First-principles data

Calculations on a vacancy on the O sublattice at the 180° ferroelectric domain wall on (010) in polar orthorhombic (Pca2₁) HfO₂ (with the tetragonal pattern kept and the polar layers in register, charge +1, defect at (0.25, 0.75, 0.25) of the non-polar parent's cell, 3-fold O site, one defect per 53 Å² of wall, wall moving with oxygen staying in its cation tetrahedron) with r2SCAN on r2SCAN+rVV10 geometries (remark: not checked against measurements) yield a pristine-wall migration barrier for the same area of wall of 0.282 eV.
With DFT (r2SCAN), we obtain for a Ga atom (neighbours O at 1.84, 1.86 and 1.89 Å; H at 1.53 Å; nearest metal Zn at 2.85 Å; 1.53 Å from the defect) at an O vacancy holding one H (charge -1; as H on metal; the missing O was bonded to 2 In and 1 Ga; nearest metals In at 1.6 Å, In at 2.0 Å, In at 2.9 Å, In at 3.5 Å and Ga at 3.5 Å) in low-density a-InGaZnO₄ model with ρ = 5.24 g·cm⁻³ (remark: not checked against measurements; a learned potential made the glass; metals trap two of the electrons, and in HSE06 such forms are almost never as stable as charge +1; without the cell's charged background, about 0.2 eV higher per unit of positive charge; with the core hole its sign may differ) a Ga 1s binding energy shift in the initial-state approximation, relative to the Ga mean in the pristine film of 0.46 eV and a Ga 1s binding energy shift without final-state effects, relative to the same atom in the absence of the defect of -0.12 eV.
With CCSD(T)//ωB97X-D3(BJ), we obtain for the homogeneous gas reaction RhH(CO)₄ + CH₃ → Rh(CO)₄ + CH₄ (abstraction route) (remark: the same calculation in ωB97M-V missed its lab check on transition metals' reaction enthalpies) a heat of reaction ΔH at 298 K of -143.6 kJ mol⁻¹.
Calculations on gaseous BMeBr⁻ (singlet, anion of: bromo(methyl)boron) with ωB97X-D3(BJ) yield an E_ZPE of 1.021 eV, a harmonic frequency of the softest vibrational mode of 108 cm^-1 and a highest harmonic vibrational frequency of 3088 cm^-1.
Calculations on polar orthorhombic (Pca21) ZrO2 with S on 6.25% of the anion sites (stress-free, Zr32O60S4 cell) with DFT (PBEsol) (remark: not checked against measurements) yield an isotropic aggregate bulk modulus, (KV + KR)/2 of 191 GPa and a Hill-averaged shear modulus of 80 GPa.
With scalar-relativistic r2SCAN, we obtain for a pair of neutral Ti and Au atoms in vacuum (lowest electronic state found, spin-unrestricted) a twice the total spin projection (2S_z) at 2.2 Å of 3.
Calculations on Cr_Si in α-silicon nitride in P31c, No. 159 (on the 6c site with 4 N neighbours at a mean 1.74 Å) with hybrid DFT (HSE06) yield a distance between Cr and its nearest neighbor N in the +1 charge state of 1.77 Å, a magnitude of the Cr displacement from its lattice site for defect charge +1 of 0.07 Å, a distance between Cr and its nearest neighbor N in the 0 charge state of 1.79 Å, a magnitude of the Cr displacement from its lattice site for defect charge 0 of 0.17 Å, a distance between Cr and its nearest neighbor N in the -1 charge state of 1.86 Å and a magnitude of the Cr displacement from its lattice site for defect charge -1 of 0.22 Å.
With ωB97M-V/C-PCM//B3LYP-D4, we obtain for the aqueous reaction with reactants H₃PO₄ and GeCl₃(OGeH₃) and products P(O)(OH)₂(OGeCl₃) and GeH₃(OH) (undissociated molecules at 1 mol/L in pure water, no explicit solvent) (remark: checked against only a few measurements) a ΔG at 25 °C of 21.9 kJ mol⁻¹.
With DD-PBE0 on HSE06 geometries, we obtain for Cu on C's site in C in Fd-3m (charge 0, spin 3/2, about Td symmetry, nucleus: Cu with 4 C at 1.79 Å, part of the defect and with the most spin) (remark: not checked against measurements) a CQ(⁶³Cu) of 0.00 MHz.
With rev-vdW-DF2//r2SCAN+rVV10, we obtain for the reaction Sb (adatom) + Si (top layer) → Sb (top layer) + Si (adatom) (an adatom's exchange into the top layer) on clean Si(001)-2x1 (2.36 nm² cell) (remark: not checked against measurements; a bare dimer is flat rather than buckled in some state) a reaction energy into the product at the optimal site identified of -0.28 eV.
With rev-vdW-DF2, we obtain for the band of the torsion of OH bonded to Si (one mode per cell) at the reacting site before the step O-MoCl4* + H2O → O-MoCl3(OH)* + HCl (earlier: MoCl5 binds at O-H and loses Cl as HCl) on α-cristobalite SiO₂(101) with a single-silanol density of 4.9 nm⁻² (1.6 nm² cell) (remark: such values missed their lab check in r2SCAN+rVV10) a harmonic wavenumber of 504 cm^-1.
With one-shot HSE06 on r2SCAN+rVV10 orbitals and geometries, we obtain for a free-standing (011) slab of polar orthorhombic (Pca21) ZrO₂ with 8 cation layers (polar axis c, in-plane lattice relaxed, with areas as cut, bare, faces named by its polarization as cut) (remark: not checked against measurements; the film left that phase as it relaxed, and what it became depends on the search; the k-mesh can miss a band edge) a surface ionization energy at the positive end of the polarization of 7.61 eV, an IP (P⁻ surface) of 7.61 eV, an electron affinity of the positive polar surface of 2.02 eV, a depth of the conduction band minimum below the vacuum level of the negative polar face of 2.02 eV and a calculated E_gap (counting any surface states) of 5.59 eV.